Calculated properties

| crystal | space group | case | method | remark | computed band gap [eV] |
|---|---|---|---|---|---|
| Sb2SeS2 | - | sheet, +1.5% biaxial strain in its plane | HSE06@PBE | - | 1.50 |
| Ta3Nb4 | R3m | - | GGA-PBEsol | - | 0.00 |
| Rb6OSe2 | P-3m1 | - | HSE | - | 2.55 |
| Ta5W3 | P4/mmm | - | GGA-PBEsol | - | 0.00 |
| MnGa2Al6 | P-6 | - | SCAN | - | 0.00 |
| Mo2ZnC | R-3m | - | HSE | - | 0.00 |
| CsRhSe2 | R-3m | - | DD-r²SCANH | - | 1.55 |
| Al7As3Sb4 | R3 | - | HSE | - | 1.85 |
| NiRuF6 | P312 | uniaxial strain ∥ [1-100]: -2% | GGA-PBEsol | - | 0.00 |
| GaAl4As2Sb3 | I-4m2 | -1% biaxial strain in the (001) plane | HSE | - | 1.58 |
| C16H8Br2P2O2 | P21/c | - | LDA | doubtful: the cells may differ in a second way, such as a distortion that only some of them made, so their differences needn't come from the stated change | 0.97 |
| PdPb3P4 | I-42m | - | HSE | - | 0.00 |